Simulation summary

r²SCAN+rVV10 run on wurtzite ZnO with Ca on 25% of the cation sites, (0001) film at -1% biaxial strain, one quasi-random Zn36Ca12O48 cell finished: ECN(Zn) = 4.0, average bond distance of Zn to its bonded neighbors = 1.973 angstrom, ECN(Ca) = 4.1, average bond distance of Ca to its bonded neighbors = 2.212 angstrom, ECN(O) = 3.7, average bond distance of O to its bonded neighbors = 2.006 angstrom
scalar-relativistic MP2 run on an isolated pair of neutral B and Pd atoms, lowest electronic state found, classical scattering by the repulsive part of the potential, by centre-of-mass energy (remark: not checked against measurements; less sure, as one determinant describes the pair poorly) finished: momentum-transfer cross section at 100 eV = 2.28 Å², momentum-transfer cross section at 300 eV = 1.37 Å², momentum-transfer cross section at 1000 eV = 0.631 Å², momentum-transfer cross section at 3000 eV = 0.273 Å²
PBEsol on HSE06 geometries run on monoclinic HfO2, nearest-neighbor Mg_{Hf}–N_{O} pair, charge +2, spin 1/2, on the O site with 3 Hf at a mean 2.08 Å, about C1 symmetry, nucleus: N with 2 O at 1.31 to 1.36 Å, 1 Mg at 2.03 Å and 1 Hf at 2.61 Å, part of the defect and with the most spin finished: ¹⁴N Fermi contact hyperfine constant = 14.6 MHz, ¹⁴N anisotropic hyperfine constant b (A∥ = a + 2b) = 29.8 MHz, ¹⁴N nuclear quadrupole coupling constant = 4.74 MHz, Voronoi spin population of the atom = 0.499 electrons
rev-vdW-DF2 run on (101) surface of α-cristobalite SiO2 with 4.9 Q³ silanols/nm², band of the symmetric Si-O stretch of O bonded to two Si (mixed with the symmetric Si-C stretch of CH3 bonded to Si; rock of CH3 bonded to Si; one mode per cell) at the reacting site after the step O-H* + SiMe2(NMe2)2 → O-SiMe2(NMe2)* + HNMe2, cell area 1.6 nm² (remark: such values missed their lab check in r2SCAN+rVV10; the product may have lower forms; less sure, as it couples to atoms that were held) finished: harmonic vibrational frequency = 706 1/cm
r²SCAN-D4//ωB97X-D3(BJ) run on TiI⁻ formation by electron attachment to gas-phase TiI2 with loss of a neutral iodine atom (remark: not checked against measurements) finished: thermochemical threshold at 0 K = 2.56 eV
optB88-vdW//rev-vdW-DF2 run on CHC adsorbed on Rh(211) (remark: the same calculation in rev-vdW-DF2 missed its lab check) finished: formation energy w.r.t. CH4(g) + H2(g) = 1.61 eV
LAK on r²SCAN geometries run on amorphous InGaZnO4, O atom (bonded to 2 In and 2 Ga; 3.97 Å from the defect) at an O vacancy holding one H (charge -1; as H on metal; the missing O was bonded to 3 In and 1 Zn; nearest metals Zn at 1.6 Å, In at 1.9 Å, In at 2.4 Å, In at 2.4 Å and Ga at 3.5 Å) (remark: such values missed their lab check; a learned potential made the glass; metals trap two of the electrons, and in HSE06 such forms are almost never as stable as charge +1) finished: C_Q (e²qQ/h) of ¹⁷O = -1.45 MHz
HISS + one-dimensional multiphonon theory with HSE06 coupling run on zinc-blende Si0.5Ge0.5 (space group F-43m), Mn_{Si}, ordered compound, not a random alloy, M_tot(q = -1) = 4 μB, M_tot(q = -2) = 5 μB (remark: other routes probably dominate; such values missed their lab check badly, and real capture can be far faster) finished: direct multiphonon electron capture cross-section at 300 K, charge state -1 = 4.2e-22 cm²
LDA on r²SCAN geometries run on CoSi2 (space group Fm-3m), slip along [100] on the (001) plane, interplanar spacing at the slip plane 1.36 Å, 2% biaxial compressive strain in the slip plane (remark: not checked against measurements) finished: γ_usf with in-plane atomic positions held fixed and relaxation along the plane normal = 2208 mJ/m²
rev-vdW-DF2 run on the reaction MoCl4* → MoCl3* + Cl* on Mo(110) precovered with 10.7 Si per nm², 1.12 nm² cell finished: Mo-Cl separation at the saddle point for the dissociating bond = 3.05 angstrom, modulus of the imaginary harmonic frequency of the transition structure on a rigid slab = 29 1/cm, net charge on the adsorbate at the saddle point (Bader partitioning) = -0.87 e, zero-point energy correction to the forward activation energy = -0.01 eV
HSE06 on r²SCAN geometries run on amorphous oxide with a metal composition of In:Ga:Zn = 4:2:3, metal with a share of the trapped electrons at interstitial H (charge -1; with two electrons trapped on metals) (remark: such values missed their lab check; a learned potential made the glass; some sites include a lasting rearrangement of the glass; most sites are probably less stable than at charge +1) finished: absolute ⁷¹Ga C_Q (mean of 4 sites where that metal is Ga) = 18.8 MHz, minimum absolute ⁷¹Ga quadrupolar coupling constant C_Q among 4 sites where that atom is Ga = 7.6 MHz, max abs(C_Q) of ⁷¹Ga for 4 sites with Ga as that atom = 29.6 MHz, 1σ spread in the absolute ⁷¹Ga quadrupole coupling constant C_Q across 4 sites where the atom is Ga = 9.1 MHz
r²SCAN+rVV10 run on single Rh atom on freestanding 1H-MoS2 monolayer with two adjacent S column vacancies (four S atoms missing) (remark: not checked against measurements; leaving the opening costs more) finished: cross-layer diffusion barrier starting at the landing site = 1.50 eV
r²SCAN on r²SCAN+rVV10 geometries run on m-Hf0.5Zr0.5O2 (-111) slab in vacuum (P21/c, 8 cation layers), clean surfaces, Hf and Zr occupying alternate lattice planes (remark: not checked against measurements) finished: E_surf (mean of both faces) = 1.20 J/m², energy with respect to the bulk monoclinic (P21/c) phase = 204.9 meV per cation, abs(E_vac(top face) − E_vac(bottom face)) = 0.03 eV
rev-vdW-DF2 run on cod adsorbed on Ru(0001), cod: 1,5-cyclooctadiene finished: d_min(C–Ru), adsorbate C to surface Ru = 2.21 angstrom, d_min(H–Ru), adsorbate H to surface Ru = 1.84 angstrom, longest C-H bond length in the adsorbate = 1.19 angstrom, longest C-C bond length in the adsorbate = 1.53 angstrom
PBEsol run on Ir_6 cluster on a 1T-PtSe2 monolayer, best structure from the search, no reaction with the substrate (remark: the same calculation in r2SCAN+rVV10 missed its lab check; rests on an intact structure that is metastable against reacting with the surface; the program warned about an electronic state) finished: average adatom–adatom binding energy per atom of the cluster, isolated-adatom reference (positive = attractive) = 1.98 eV, detachment energy of one atom to an isolated adatom = 2.31 eV, E_f/atom, referenced to the bulk metal = 2.63 eV, binding energy per atom relative to free atoms (positive = bound) = 5.74 eV, splitting energy into 4-atom + 2-atom adsorbed clusters = 3.28 eV, splitting energy into 3-atom + 3-atom adsorbed clusters = 4.06 eV
r²SCAN on HSE06 geometries run on cubic In2O3, Fe_{In}, charge +1, spin 2, on the In site with 6 O at a mean 2.19 Å, about C2 symmetry, nucleus: O with 1 Fe at 1.87 Å and 3 In at 2.29 to 2.39 Å, 1.87 Å from the atom with the most spin, mean of 2 alike finished: oxygen-17 quadrupole coupling constant (QCC) = -5.16 MHz, Voronoi spin population of the atom = 0.045 electrons